First-principles data

low-cristobalite SiO2 (101) facet terminated by single silanols at 4.9/nm², Cl atom (in BClHO; bonded to B) of the adsorbed product of the step O-BCl2* + H2O → O-BCl(OH)* + HCl (earlier: BCl3 binds at O-H and loses Cl as HCl), surface concentration Γ = 0.61 nm⁻² by PBEsol ΔSCF on r²SCAN+rVV10 geometries (remark: its lab check passed, but had no case like this; the product may have lower forms) → chlorine 2p3/2 ionisation energy referred to the adsorbate-free surface's vacuum level after calibration against a single measured line 205.75 eV
bare (110) face of RuAl, Cl atom (in ClSi; bonded to Si) of reacted SiCl2 (split into ClSi (on Al and Ru) and Cl (on Al and Ru)), surface concentration Γ = 1.00 nm⁻² by RPBE ΔSCF on r²SCAN+rVV10 geometries (remark: its lab check passed, but had no case like this; other products may be lower) → Cl 2p3/2 core-level binding energy (CLBE, Fermi-level reference, aligned to one measured peak) 199.00 eV
bare Rh(111) slab, Cl atom (in Cl5W; bonded to W) of reacted WCl6 (split into Cl5W (on Rh) and Cl (on Rh)), surface concentration Γ = 1.01 nm⁻² by PBEsol ΔSCF on r²SCAN+rVV10 geometries (remark: its lab check passed, but had no case like this; other products may be lower; a charge-transfer final state, so the main line may lie higher) → Cl 2p3/2 core-level binding energy (CLBE, Fermi-level reference, aligned to one measured peak) 197.77 eV
gaseous bismuth trichloride (BiCl3), Cl atom (bonded to Bi; one of 3 alike), molecule in isolation by r²SCAN ΔSCF on r²SCAN+rVV10 geometries (remark: its lab check passed, but lacked some of these elements) → Cl 2p3/2 CEBE (vs. vacuum, calibrated to one measured line) 205.37 eV, Cl 2p3/2 BE shift (reference: Cl attached to H in HCl vapor) -2.02 eV, Cl 2p3/2 BE shift, initial-state part (reference: Cl bonded to H in gas-phase HCl) -0.30 eV, Cl 2p3/2 BE shift due to final-state effects, referenced to Cl bound to H in HCl vapor -1.72 eV
bare (10-10) face of AlN, Cl atom (bonded to Mo, and to Al of the surface) of intact adsorbed MoO2Cl2, surface concentration Γ = 1.08 nm⁻² by PBEsol ΔSCF on r²SCAN+rVV10 geometries (remark: its lab check passed, but had no case like this; partly dissociated, with a bond stretched by over 18%; at best metastable, as a reacted form is lower) → chlorine 2p3/2 ionisation energy referred to the adsorbate-free surface's vacuum level after calibration against a single measured line 204.22 eV
bare (110) face of NiAl, Cl atom (bonded to Al and 2 Ni of the surface) of reacted SiCl4 (split into Cl3Si (on Al and Ni) and Cl (on Al and Ni)), surface concentration Γ = 1.08 nm⁻² by r²SCAN ΔSCF on r²SCAN+rVV10 geometries (remark: its lab check passed, but had no case like this; other products may be lower) → Cl 2p3/2 core-level binding energy (CLBE, Fermi-level reference, aligned to one measured peak) 198.88 eV
β-Si3N4 (0001) with surface densities of 6.0 nm⁻² for NH2 and 6.0 nm⁻² for NH, Cl atom (in Cl3Zr; bonded to Zr) of the adsorbed product of the step N-H* + ZrCl4 → N-ZrCl3* + HCl, surface concentration Γ = 0.67 nm⁻² by r²SCAN ΔSCF on r²SCAN+rVV10 geometries (remark: its lab check passed, but had no case like this; the product may have lower forms) → chlorine 2p3/2 ionisation energy referred to the adsorbate-free surface's vacuum level after calibration against a single measured line 202.04 eV
amorphous HfO2 with 6.7 OH groups/nm², Cl atom (bonded to Mo, and to Hf of the surface; accepting an H bond from O) of intact adsorbed MoOCl4, surface concentration Γ = 0.84 nm⁻² by HSE06 ΔSCF on r²SCAN+rVV10 geometries (remark: its lab check passed, but had no case like this; one small patch, and a learned potential made the glass; at best metastable, as a reacted form is lower; a bond of the surface opens) → chlorine 2p3/2 ionisation energy referred to the adsorbate-free surface's vacuum level after calibration against a single measured line 203.31 eV
bare Mo(110), Cl atom (bonded to 3 Mo of the surface; one of 3 alike) of reacted SiHCl3 (split into SiH (on Mo) and 3 × Cl (on Mo)), coverage 0.89 per nm² by r²SCAN ΔSCF on r²SCAN+rVV10 geometries (remark: its lab check passed, but had no case like this; other products may be lower) → Cl 2p3/2 core-level binding energy (CLBE, Fermi-level reference, aligned to one measured peak) 199.40 eV
monoclinic ZrO2(-111) hydroxylated to 4.5 bridged OH groups/nm², Cl atom (bonded to Zr of the surface; accepting an H bond from O; one of 2 alike) of reacted SiH2Cl2 (split into SiH2 (on O) and 2 × Cl (on Zr)), surface concentration Γ = 0.75 nm⁻² by r²SCAN ΔSCF on r²SCAN+rVV10 geometries (remark: its lab check passed, but had no case like this; other products may be lower) → chlorine 2p3/2 ionisation energy referred to the adsorbate-free surface's vacuum level after calibration against a single measured line 202.25 eV
bare (010) surface of NiSi (space group Pnma, b < a and b < c), Cl atom (bonded to Si of the surface) of reacted SiMe3Cl (split into C3H9Si (on Si) and Cl (on Si)), surface concentration Γ = 0.89 nm⁻² by r²SCAN ΔSCF on r²SCAN+rVV10 geometries (remark: its lab check passed, but had no case like this; the thin slab distorts; the surface is metastable, as it has a lower form; other products may be lower) → Cl 2p3/2 core-level binding energy (CLBE, Fermi-level reference, aligned to one measured peak) 198.69 eV
bare (110) face of GaAs, Cl atom (in ClMoO2; bonded to Mo) of the adsorbed product of the step MoO2Cl2 → MoO2Cl* + Cl*, surface concentration Γ = 0.74 nm⁻² by PBEsol ΔSCF on r²SCAN+rVV10 geometries (remark: its lab check passed, but had no case like this; the product may have lower forms; less sure, as electrons probably drifted into a level that the hole pulls down) → chlorine 2p3/2 ionisation energy referred to the adsorbate-free surface's vacuum level after calibration against a single measured line 204.19 eV
CoSi2(111) (bare, Si-Co-Si termination), Cl atom (bonded to In, and to Si of the surface; one of 2 alike) of intact adsorbed InCl3, surface concentration Γ = 0.91 nm⁻² by PBEsol ΔSCF on r²SCAN+rVV10 geometries (remark: its lab check passed, but had no case like this; at best metastable, as a reacted form is lower) → Cl 2p3/2 core-level binding energy (CLBE, Fermi-level reference, aligned to one measured peak) 198.64 eV
bare (0001) surface of α-Al2O3, Cl atom (in Cl3Hf; bonded to Hf) of the adsorbed product of the step HfCl4 → HfCl3* + Cl*, surface concentration Γ = 0.73 nm⁻² by PBEsol ΔSCF on r²SCAN+rVV10 geometries (remark: its lab check passed, but had no case like this; the product may have lower forms) → chlorine 2p3/2 ionisation energy referred to the adsorbate-free surface's vacuum level after calibration against a single measured line 203.49 eV
Si(100)-2×1 surface saturated with H–Si–Si–NH2 dimers, all oriented the same way within a row, Cl atom (bonded to B; one of 3 alike) of intact adsorbed BCl3, surface concentration Γ = 0.85 nm⁻² by PBEsol ΔSCF on r²SCAN+rVV10 geometries (remark: its lab check passed, but had no case like this) → chlorine 2p3/2 ionisation energy referred to the adsorbate-free surface's vacuum level after calibration against a single measured line 203.44 eV
Ru(0001), with a quarter layer of O in hcp hollows (2×2), Cl atom (bonded to Zr) of intact adsorbed ZrCl4, coverage 0.99 per nm² by r²SCAN ΔSCF on r²SCAN+rVV10 geometries (remark: its lab check passed, but had no case like this) → Cl 2p3/2 core-level binding energy (CLBE, Fermi-level reference, aligned to one measured peak) 198.43 eV
p(2×2)-O/Ir(111) (0.25 ML, fcc hollow), Cl atom (bonded to W; Cl-W 2.26 Å; one of 2 alike) of intact adsorbed WCl5, surface concentration Γ = 0.98 nm⁻² by PBEsol ΔSCF on r²SCAN+rVV10 geometries (remark: its lab check passed, but had no case like this; a bond of the surface opens) → Cl 2p3/2 core-level binding energy (CLBE, Fermi-level reference, aligned to one measured peak) 198.18 eV
bare W(110) slab, Cl atom (bonded to 3 W of the surface; one of 2 alike) of reacted Cl2 (split into 2 × Cl (on W)), surface concentration Γ = 0.88 nm⁻² by r²SCAN ΔSCF on r²SCAN+rVV10 geometries (remark: its lab check passed, but had no case like this; other products may be lower) → Cl 2p3/2 core-level binding energy (CLBE, Fermi-level reference, aligned to one measured peak) 199.63 eV
bare GaN(10-10), Cl atom (bonded to Ga of the surface) of the adsorbed product of the step MoO2Cl2 → MoO2Cl* + Cl*, coverage 1.01 per nm² by HSE06 ΔSCF on r²SCAN+rVV10 geometries (remark: its lab check passed, but had no case like this; the product may have lower forms) → chlorine 2p3/2 ionisation energy referred to the adsorbate-free surface's vacuum level after calibration against a single measured line 203.00 eV
amorphous InGaZnO4 with 6.9 OH groups/nm², Cl atom (in Cl4Ta; bonded to Ta) of reacted TaCl5 (split into Cl4Ta (on In and O) and Cl (on Ga)), surface concentration Γ = 0.86 nm⁻² by r²SCAN ΔSCF on r²SCAN+rVV10 geometries (remark: its lab check passed, but had no case like this; one small patch, and a learned potential made the glass; the surface is metastable, as it has a lower form; other products may be lower) → chlorine 2p3/2 ionisation energy referred to the adsorbate-free surface's vacuum level after calibration against a single measured line 202.96 eV
bare Cu(111) slab, Cl atom (in ClMoO2; bonded to Mo) of the adsorbed product of the step MoO2Cl2 → MoO2Cl* + Cl*, surface concentration Γ = 1.14 nm⁻² by RPBE ΔSCF on r²SCAN+rVV10 geometries (remark: its lab check passed, but had no case like this; the product may have lower forms) → Cl 2p3/2 core-level binding energy (CLBE, Fermi-level reference, aligned to one measured peak) 198.54 eV